Calculated properties

Compound; Symmetry; Case; Functional; Remark; Result
TiV2MoO10; P4mm; Cl substituting for O (next to 1 V), 10% Cl; GGA-PBE; -; "mean distance from the doped site to its nearest neighbour 2.245 Å; change in volume per atom 30.99 %"
(11-20) MnTiAsSb surface; P3m1; 7.5 Å thick layer; GGA-PBE; -; magnetic moment 0.97 μB per atom
ordered Sn0.5Si0.5Pb; P3m1; -; LDA; -; "density 7.213 g/cm³; mean distance to the nearest neighbour 2.707 Å; lattice constant a 4.477 Å; lattice constant c 7.444 Å; mean distance from Si to its 4 nearest neighbours 2.695 Å; mean distance from Pb to its 4 nearest neighbours 2.761 Å"
ordered Si0.75Sn0.25; P-4m2; neutral Si_Sn, 32-atom supercell at +1.6% equibiaxial strain parallel to (001), Si-rich growth conditions; GGA-PBE; -; formation energy 0.29 eV
InP; -; (110) film, about 8 Å thick, with As for the outermost P; GGA-PBE; -; ionization energy 4.80 eV
Ga2Al4AsP2Sb3; Pm; -; PET-OMat-S (machine-learned potential); -; bulk modulus 57 GPa
YSc2N3; C2/m; -; r²SCAN; -; calculated band gap 0.41 eV
(11-20) NiCu3 surface; R-3m; 7.5 Å thick layer; r²SCAN; doubtful: it includes the strain energy of another functional's geometry; surface energy 2.00 J/m²
Si3N4; -; film with its surfaces parallel to the (0001) planes, ≈7-Å-thick layer; HSE06@PBE; -; calculated smallest direct gap 3.337 eV
2H-NbSe2; P63/mmc; neutral O interstitial, 24-atom cell; GGA-PBE; -; density of states within about 0.4 eV of the Fermi level 0.519 states/eV per atom
(111) L12 Fe3Pd surface; -; 6.5 Å thick layer; r²SCAN; -; magnetic moment 2.32 μB per atom
(110) K6Cl5Br surface; P2/m; 3.9 Å thick layer; HSE06; -; calculated smallest direct gap 4.877 eV
(100) ordered Mg0.5Zn0.5O surface; Ama2; 11.5 Å thick layer; GGA-PBE; -; electron affinity 3.75 eV
(010) HfZrCN surface; P21/m; 8.1 Å thick layer; GGA-PBE; -; calculated band gap 0.00 eV
CoNi4Al5; P4/m; (110) surface, 9.1 Å film; GGA-PBE; -; "mean distance to the nearest neighbour 2.438 Å; distance between the film's outermost nuclei 8.060 Å; shortest distance between two atoms 2.380 Å"
NbVO5; Cm; (010) surface, 5.5 Å film; HSE06; -; calculated band gap 3.31 eV